First-principles data

amorphous InGaZnO4, O atom (bonded to 3 In and 1 Zn; to 3 In and 1 Ga without the defect; 3.47 Å from the defect) at interstitial H (charge -1; as a hydroxyl; nearest metals Zn at 2.3 Å, Ga at 2.3 Å, In at 2.6 Å, Ga at 2.7 Å and Ga at 3.2 Å); r²SCAN (remark: not checked against measurements; a learned potential made the glass; it may ionize in a larger cell; metals trap two of the electrons, and in HSE06 such forms are almost never as stable as charge +1; includes a lasting rearrangement of the glass; without the cell's charged background, about 0.2 eV higher per unit of positive charge; with the core hole its sign may differ); O 1s BE shift (initial state only) vs. mean O BE of the defect-free film: -0.11 eV; initial-state oxygen 1s core-electron binding energy minus that of the same atom without the defect: -0.15 eV